{"formula": "Ag2CuInSe4", "sg": "I-42m", "xc": "DFT-PBEsol", "elastic constant C33 [GPa]": 61.93, "elastic constant C44 [GPa]": 13.00, "Poisson's ratio (Hill average)": 0.413}
{"formula": "ordered InP0.6As0.4", "sg": "R-3m", "xc": "DFT-PBEsol", "elastic constant C33 [GPa]": 107.0, "elastic constant C44 [GPa]": 45.69, "Poisson's ratio (Hill average)": 0.313, "longitudinal speed of sound in a polycrystal [km/s]": 4.396, "transverse speed of sound in a polycrystal [km/s]": 2.295, "elastic Debye temperature [K]": 276.1}
{"formula": "TiV4Pt5", "sg": "P4/mmm", "xc": "DFT-PBEsol", "elastic constant C33 [GPa]": 451.3, "elastic constant C44 [GPa]": 164.1, "Poisson's ratio (Hill average)": 0.264, "longitudinal speed of sound in a polycrystal [km/s]": 5.585, "transverse speed of sound in a polycrystal [km/s]": 3.161, "elastic Debye temperature [K]": 434.3}
{"formula": "CaPtAl", "sg": "P-62m", "xc": "DFT-PBEsol", "elastic constant C33 [GPa]": 145.6, "elastic constant C44 [GPa]": 47.50, "Poisson's ratio (Hill average)": 0.340, "longitudinal speed of sound in a polycrystal [km/s]": 4.294, "transverse speed of sound in a polycrystal [km/s]": 2.115, "elastic Debye temperature [K]": 263.6}
{"formula": "Zr3Ir2AuAl3", "sg": "P-62m", "xc": "DFT-PBEsol", "elastic constant C33 [GPa]": 184.1, "elastic constant C44 [GPa]": 96.58, "Poisson's ratio (Hill average)": 0.316, "longitudinal speed of sound in a polycrystal [km/s]": 5.105, "transverse speed of sound in a polycrystal [km/s]": 2.647, "elastic Debye temperature [K]": 340.5}
{"formula": "CdGa2SiAs4", "sg": "I-42m", "xc": "DFT-PBEsol", "elastic constant C33 [GPa]": 98.43, "elastic constant C44 [GPa]": 49.27, "highest zone-centre vibration of the computed cell [cm⁻¹]": 385.9, "Poisson's ratio (Hill average)": 0.266, "longitudinal speed of sound in a polycrystal [km/s]": 4.779, "transverse speed of sound in a polycrystal [km/s]": 2.697}
{"formula": "TiIr3", "sg": "P6_3/mmc", "xc": "DFT-PBEsol", "elastic constant C33 [GPa]": 609.4, "elastic constant C44 [GPa]": 143.8, "Poisson's ratio (Hill average)": 0.270, "longitudinal speed of sound in a polycrystal [km/s]": 5.482, "transverse speed of sound in a polycrystal [km/s]": 3.077, "elastic Debye temperature [K]": 421.8}
{"formula": "Ta5W2CN6", "sg": "P3m1", "xc": "DFT-PBEsol", "elastic constant C33 [GPa]": 801.6, "elastic constant C44 [GPa]": 164.1, "Poisson's ratio (Hill average)": 0.265}